Computed values

According to r²SCAN, rhombohedral LaYSbBi (No. 160) (+2% uniaxial deformation along [11-20]) has a mean transverse strain of -0.578 %.